First-principles data

Ni1 Si1 Th1 [I41md] by PBEsol + spin-orbit coupling -> maximum phonon energy 46 meV
Ge7 Sc3 [Cmmm] by r2SCAN -> maximum phonon energy 35 meV
N5 Ta4 [I4/m] by r2SCAN -> maximum phonon energy 89 meV
Sc3 Se4 [C2/m] by r2SCAN -> maximum phonon energy 35 meV
HfZrO4 [P-1], holes by PBEsol on HSE06 bands -> maximum phonon energy 100 meV
Pd3 Ru1 Sc4 [P4/mmm] by r2SCAN -> maximum phonon energy 38 meV
AlSb [F-43m], electrons by PBEsol on HSE06 bands + spin-orbit coupling (remark: The power factor isn't converged with the carriers' mesh of wavevectors) -> maximum phonon energy 42 meV
As1 P1 Se2 Y4 [P2/m] by r2SCAN -> maximum phonon energy 38 meV
Ni4 Sc3 Si4 [Immm] by r2SCAN -> maximum phonon energy 52 meV
Ba1 Pt1 Sn3 [I4mm] by PBEsol + spin-orbit coupling -> maximum phonon energy 23 meV
Sc2PtAuGe2 [P3m1] by r2SCAN -> maximum phonon energy 33 meV
L10 NbIr by PBEsol + spin-orbit coupling -> maximum phonon energy 34 meV